DFT results

[PBEsol] SrNb₅O₈ [P4/m], V_O× (site 2 of 2), 28-atom supercell, referenced to the pure elements: formation energy = 5.7 eV
[PBEsol] Mg8Au3Bi2 [Cmmm], neutral Au vacancy (12-fold site), 26-atom cell, from the pure elements: formation energy = 1.1 eV
[PET-MAD-S 1.6 (machine-learned potential)] In6AlSb7 [I-4m2], neutral In vacancy (site 2 of 3), 28-atom cell, from the pure elements: formation energy = 2.9 eV
[r2SCAN+rVV10] Pb4SnS5 [C2/m], neutral Pb vacancy (site 1 of 2), 30-atom cell, from the pure elements: formation energy = 1.5 eV
[mBEEF] ZrNbAlC [P6̄m2], V_C×, 32-atom supercell, referenced to the pure elements (remark: doubtful: it includes the strain energy of another functional's geometry): formation energy = 3.2 eV
[r2SCAN] MgCdZn2Te4 [R3m], neutral Mg vacancy, 32-atom cell, from the pure elements: formation energy = 3.9 eV
[MACE-MPA-0 (machine-learned potential)] CsRhSe₂ [R3m], V_Se× (site 1 of 2), 28-atom supercell, referenced to the pure elements: formation energy = 2.2 eV
[HSE06] MgFeCr₄O₈ [Imm2], V_Cr× (site 2 of 2), 28-atom supercell, referenced to the pure elements (remark: doubtful: it includes the strain energy of another functional's geometry): formation energy = 6.0 eV